Simulation summary

We ran DFT (r2SCAN) on an O vacancy near the polar 4H-SiC/SiO$_2$ interfaces (model 3) (3.1 Å into amorphous SiO$_2$ from interface 2 (C face, (000$\bar{1}$), of 4H-SiC), site bonded to 2 Si) (remark: one site in one model; shallow levels aren't counted) and found that its lowest-energy charge state throughout the 4H-SiC gap is 0.00 e.